First-principles data

PBEsol gives a (001)-oriented surface of TaW$_{2}$ (Fmmm, orthorhombic) (film thickness 6.8 Å) a mean density of states in a window of roughly ±0.2 eV centred on E$_{F}$ of 0.923 states/eV per atom.
PBE+D3 predicts that Cs$_{3}$RbCl$_{2}$Br$_{2}$ (I4/mmm, tetragonal) has a V/N of 47 A^3/atom.
r2SCAN+rVV10 gives a sheet of H2NiO2 (P-3m1) (1 layer) an electron affinity χ of 1.0 eV.
r2SCAN+D3(BJ) gives a sheet of W2MoS3Se3 (Cm) (1 layer) an energy of cleavage of 0.4 J m-2.
PBEsol predicts that a (100)-oriented surface of TlSe-type TlInS$_{2}$ (I4/mcm, tetragonal) (film thickness 7.7 Å) has a calculated electronic band gap of 1.3 eV. In the lab, bulk TlInS2 (C2/c) shows a band gap of 2.2 eV (indirect).
PBEsol predicts that a (001)-oriented surface of α-cristobalite GeO$_{2}$ (film thickness 18.0 Å) has an electron affinity χ of 6.0 eV.
PBE predicts that a neutral Cd-on-Te antisite in wurtzite CdTe (P63mc) (36-atom cell) (remark: doubtful) has a total magnetic moment per cell of 0.246 Bohr magnetons and a largest on-site spin moment of 0.017 Bohr magnetons.
PBE+D3(BJ) predicts that a neutral germanium interstitial in SnGeSSe$_{3}$ (P3m1, trigonal) (24-atom supercell, elemental reference states) has a formation energy E$_{f}$ of -0.3 eV.
PBEsol predicts that tin at the gallium position in Cu$_{2}$InGaO$_{4}$ (P-3m1, trigonal) (1-in-4 replacement) has a substitution energy E$_{sub}$ of 1.3 eV.
r2SCAN gives a (010)-oriented surface of Lu$_{2}$YN$_{3}$ (Immm, orthorhombic) (film thickness 4.8 Å) an electron affinity χ of 2.0 eV.
r2SCAN gives zinc-blende SiGe (F-43m) a highest Γ-point phonon frequency of the simulation cell of 417.1 1/cm and an enthalpy of mixing ΔH$_{mix}$ with respect to pure Fd-3m germanium and Fd-3m silicon of 22.72 meV atom⁻¹.
PBE predicts that a neutral vacant aluminum site in AgAl (Pmmn, orthorhombic) (biaxially strained by -1.2% in the (010) plane, supercell of 32 atoms, silver-rich) (remark: doubtful) has a formation energy E$_{f}$ of 0.4 eV.